Simulation summary

Within a mean-field microkinetic model on r²SCAN+rVV10//rev-vdW-DF2 (worse than guessing on published processes), three-step thermal ALD of Ru (RuCp(CO)2CH3/NH₃/H₂) on the Ru(0001) surface (doses: 10 Pa for 2 s then 100 Pa for 10 s then 100 Pa for 10 s, with 5 s purges) (remark: this model missed its lab check; the model has no sink for the precursor's carbon, so any that stays limits growth; self-limited growth, with solid C favoured) is found to have a net growth per cycle (GPC) of Ru at 400 °C of 1.2 atoms/nm².

thermal RuSi ALD with [RuCl₂(CO)₃]2 in the first half-cycle and SiH₃N(CH₃)₂ in the second on the Ru/Si-terminated RuSi(110) substrate (CsCl structure type) (doses: 10 Pa for 2 s then 100 Pa for 10 s, with 5 s purges) was studied in a mean-field microkinetic model on optB88-vdW//rev-vdW-DF2 (worse than guessing on published processes) (remark: this model missed its lab check; growth from the precursor alone may be false; the model has no sink for the precursor's carbon, so any that stays limits growth; some by-products' volatility is assumed; saturation is unsure, as dense layers rebuild the surface; no growth of RuSi, with solid C favoured; that may be false, as this functional puts deposition too far uphill; not yet steady), where its net growth per cycle (GPC) of Ru at 100 °C equals 0.050 atoms/nm² and its net growth per cycle (GPC) of Si at 100 °C equals 0.075 atoms/nm².